Calculated properties

| compound | space group | theory | result |
|---|---|---|---|
| SrNiSi3 | I4mm | r2SCAN | ρ 4.50 g/cm³; E_hull (compound itself excluded from the hull) 15 meV per atom; cohesive energy of the solid 4.54 eV per atom; density of states at the Fermi energy 0.31 per eV per atom |
| Ag2InGaO4 | P2/m | r2SCAN | ρ 7.24 g/cm³; E_hull (compound itself excluded from the hull) 28 meV per atom; cohesive energy of the solid 4.10 eV per atom |